Simulation summary

clean Ru(0001) surface, surface Ru atom (bonded to 9 Ru, and to C of the adsorbate; level with the adsorbate-free surface's top heavy atom; one of 4 alike) beside intact adsorbed PhSH, coverage 0.99 per nm² / PBEsol ΔSCF on r2SCAN+rVV10 geometries (remark: its lab check passed, but had no case like this; at best metastable, as a reacted form is lower) / binding energy of the Ru 3d5/2 photoemission line (zero at the Fermi level, calibrated using one measured line) 279.76 eV / binding energy offset of the ruthenium 3d5/2 photoemission peak from the substrate's own peak -0.23 eV